Simulation summary

1. clean Ir(111), surface Ir atom (bonded to 9 Ir, and to O of the adsorbate; 0.1 Å above the adsorbate-free surface's top heavy atom) beside intact adsorbed acetic acid, coverage 0.98 per nm²: r²SCAN+rVV10 shortest Ir–Ir bond length 2.71 Å, longest Ir-Ir bond distance 2.74 Å, distance from surface Ir to the bonded O atom of the adsorbate 2.14 Å
2. Os4Al13 (C2/m), r2SCAN structure, axes b < c < a: PBEsol + Boltzmann transport with a constant mean free path (remark: not checked against measurements) three-axis-averaged transverse orbital Δρ/ρ(0) at Bℓ = 100 T nm (ℓ the mean free path) 1.8 %, three-axis-averaged transverse orbital Δρ/ρ(0) at Bℓ = 1000 T nm (ℓ the mean free path) 45 %, orbital Δρ/ρ (B ∥ I, three-axis average, Bℓ = 100 T nm) 0.95 %, orbital Δρ/ρ (B ∥ I, three-axis average, Bℓ = 1000 T nm) 20 %